Calculations on hcp aluminum(10-11) (P6_3/mmc) (6.5 Å film) with HSEsol yield a calculated bandgap energy of 0.00 eV. When bulk Al (Fm-3m) is measured, the band gap is 0 eV (a metal, no gap).
With DFT-PBEsol, we obtain for a Ge substitutional on In (Ge_In) in InPt6Sc (P4/mmm) (1 in 4) a substitution energy of 0.43 eV.
With r²SCAN+SOC, we obtain for In3AgAu2YCa2 (Amm2) (remark: doubtful) a D(E) averaged from about 0.2 eV below to about 0.2 eV above E_F of 0.480 states/eV per atom.
Calculations on ZnCd4STe2Se2 (C2) with Stillinger-Weber (force field) yield a volume of 28.4 Å³/atom.